PbHg4Te5 (space group Imm2) by HSE -> ΔH<sub>f</sub> -0.26 eV per atom
orthorhombic TiTaMo<sub>4</sub> (space group Cmmm) by LDA -> ΔH<sub>f</sub> -0.18 eV per atom